According to optB88-vdW, ScBiSb2Se2Te4 (Pm) (remark: doubtful: it includes the strain energy of another functional's geometry) has an enthalpy of mixing ΔH_mix from the Pm end members ScSb3Se2Te4 and ScBi3Se2Te4 of -1.644 meV/atom.